Simulation summary

Calculations on the reaction CH3CH2OH* → CH2CH2OH* + H* on Mo(110) with 1.1 toluene per nm² preadsorbed (A = 1.75 nm²) with optB88-vdW//rev-vdW-DF2 (remark: not checked against measurements) yield a reaction energy (each species adsorbed separately) of -0.46 eV.

Calculations on boundary diffusion of Sb in hcp Ru along the (11-22)[1-100] symmetric tilt boundary with PBEsol (remark: the same calculation in r2SCAN missed its lab check) yield an energy of the substitutional Sb above the most stable state of Sb there of 0.00 eV and an energy of the pair of substitutional Sb and a vacancy on Ru sites above the most stable state of Sb there of 1.88 eV.